DFT results

| Compound | Space group | Case | Functional | Lowest zone-center optical phonon frequency (negative if imaginary) [cm-1] |
|---|---|---|---|---|
| AsTe | Fm-3m, No. 225 | -1% biaxial strain in the (001) plane | PBEsol | 153.9 |
| MnFePtNi9 | P3m1, No. 156 | - | PET-OMat-S (machine-learned potential) | 99.04 |